{"formula": "copper", "sg": "Fm3̄m, no. 225", "case": "Co_Cu + O_i defect complex, 108-site supercell, 4.04 Å apart, sharing 1 host neighbour, O beside 6 Cu", "xc": "PBEsol on rescaled r²SCAN geometries", "remark": "not checked against measurements", "binding energy Eb (positive values indicate an attractive interaction) [eV]": 0.013}
{"formula": "Ru", "sg": "P63/mmc", "case": "Cl-H pair (Cl off-centre on a vacant Ru site and interstitial H), 96-site supercell, 3.47 Å apart, sharing no host neighbours, Cl beside 3 Ru, H beside 6 Ru", "xc": "DFT-r2SCAN", "remark": "not checked against measurements; may include binding to the vacancy beside Cl", "binding energy Eb (positive values indicate an attractive interaction) [eV]": 0.067}
{"formula": "Mo", "sg": "Im-3m", "case": "Ti-Cl pair (Ti on Mo's site and Cl on Mo's site), 108-site supercell, 2.40 Å apart, on lattice sites 2.73 Å apart, sharing 1 host neighbour", "xc": "RPBE on rescaled r²SCAN geometries", "remark": "the same calculation in r2SCAN missed its lab check on indium's pairs in Cu and Ag", "binding energy Eb (positive values indicate an attractive interaction) [eV]": 0.117}
{"formula": "one scandium atom on an unsupported GaS monolayer with one sulfur vacancy on the upper side", "xc": "HSE06+rVV10 on r²SCAN+rVV10 geometries", "remark": "the same calculation in r2SCAN+rVV10 missed its lab check; a lower state that displaces an atom of the sheet isn't counted", "Eb at the lowest-energy site, relative to the free atom (positive = bound) [eV]": 3.48, "energy at the most stable site relative to an adatom on the pristine sheet [eV]": -2.66}